Task: estimate the HSE06 on r2SCAN geometries result for an O atom (neighbours Zn at 1.93 Å (which has 4 O), In at 2.07 Å (5 O), In at 2.11 Å (4 O); 3.02 Å from the defect) at an O vacancy (charge +1; the missing O was bonded to 2 In and 2 Zn; nearest metals In at 2.1 Å, Zn at 2.4 Å, In at 2.4 Å, Zn at 2.8 Å and Zn at 3.8 Å) in amorphous InGaZnO4 (remark: not checked against measurements; a learned potential made the glass; it may ionize in a larger cell; this form is never the stable one in HSE06).
Answer: one-third of the trace of the ¹⁷O hyperfine tensor -81.6 MHz, ¹⁷O hyperfine coupling A_xx (smallest-magnitude principal value) -72.3 MHz, ¹⁷O hyperfine tensor eigenvalue of second-largest magnitude -72.7 MHz and oxygen-17 principal hyperfine parameter A of largest magnitude -99.7 MHz

Q: What does r2SCAN+rVV10 give for wurtzite GaN with Ca on 8.33% of the cation sites and Hf on 8.33% of the cation sites ((0001) film at -2% biaxial strain, one quasi-random Ga40Ca4Hf4N48 cell, single domain) (remark: not checked against measurements)?
A: The stress-form piezoelectric constant (e33) is 0.74 C/m2, the stress-form piezoelectric constant (e31) is -0.60 C/m2, the stress-form piezoelectric constant (e15) is -0.45 C/m2 and the e31,f piezoelectric coefficient of a substrate-clamped film is -0.86 C/m2.

Q: What does DD-r2SCAN give for the H_i-C_O complex in α-quartz silica in No. 154 (ground-state configuration in each charge state) (remark: not checked against measurements)?
A: The relaxation volume in charge state +1 with the Fermi level at the valence band maximum is 3.7 Å³, the relaxation volume of the defect with charge +1, electron chemical potential at the CBM is 24.3 Å³, the gradient of formation energy against tensile biaxial strain, (001) plane, charge +1, p-type limit (E_F at VBM) is -9 meV/%, the lowest slope of formation energy vs. tensile strain among defect orientations, uniaxial stress along [100], charge +1, Fermi level at the valence band maximum is -26 meV/% and the maximum strain derivative of the defect formation energy over orientations, uniaxial tension along [100], charge state +1, Fermi level at the VBM is 16 meV/%.

Q: What does HSE06 hybrid DFT give for F_O in o-hafnium oxide in No. 29 (charge 0, spin 1/2, on the O site with 3 Hf at a mean 2.10 Å, about C1 symmetry, nucleus: O with 3 Hf at 2.03 to 2.17 Å, 2.17 Å from the atom with the most spin) (remark: this charge is never the stable one; the electron may be partly the host's own)?
A: The principal component of A(¹⁷O) with the smallest absolute value is -8.14 MHz, the ¹⁷O A-tensor eigenvalue of intermediate magnitude is -8.42 MHz, the oxygen-17 hyperfine interaction tensor eigenvalue farthest from zero is -24.6 MHz and the core contribution to the ¹⁷O Fermi contact term is 3.78 MHz.

Q: What does HSE06 on r2SCAN geometries give for an O atom (bonded to 3 Ga at 1.88 to 2.05 Å) in amorphous In-Ga-O with In:Ga = 1:5 (defect-free, melt-quenched sample 1) (remark: such values missed their lab check; a learned potential made the glass)?
A: The C_Q (e²qQ/h) of ¹⁷O is 3.19 MHz.

Q: What does CCSD(T)//ωB97X-D3(BJ) give for the gas-phase dissociative ionization e⁻ + TeMe2 → TeMe + CH3⁺ + 2 e⁻ (remark: not checked against measurements)?
A: The thermodynamic energy threshold E_thr at 0 K is 12.00 eV.

Q: What does PBEsol ΔSCF on r2SCAN+rVV10 geometries give for a C atom (in C4H10Ga; bonded to 2 H, C and Ga) of reacted GaEt3 (split into C4H10Ga (on Mo) and C2H5 (on Mo)) on adsorbate-free Mo(110) (adsorption density 0.89 nm⁻²) (remark: not checked against measurements; other products may be lower)?
A: The core-level C 1s binding-energy shift (relative to C bonded to 2 H, C and Ga in gaseous GaEt3, after adding the adsorbate-free surface's work function) is -1.03 eV.

Task: estimate the LAK ΔSCF on r2SCAN geometries result for an O atom (bonded to 1 Ti at 2.01 Å and 3 Zr at 2.30 to 2.48 Å; 4.0 Å from the defect's centre; 2.1 Å into the monoclinic ZrO2(010) from the electrode's outer plane) at an O vacancy (2.0 Å into the monoclinic ZrO2(010) from the electrode's outer plane) in a stack of MIM structure with a monoclinic ZrO2(010) dielectric, TiN(001) electrodes and 5.5 × 10¹⁴ cm⁻² of excess O (remark: atoms' shifts narrowly missed their lab check; one small model of the interface; includes a wider rearrangement of the stack; atoms move off their sites; the defect has rebonded away from its first site; the shift's zero is unsure by a few tenths of an eV).
Answer: O 1s core-level binding-energy shift ΔE_B from the mean peak position 3 to 5.5 Å from the metal in monoclinic ZrO2(010) with the defect absent -0.56 eV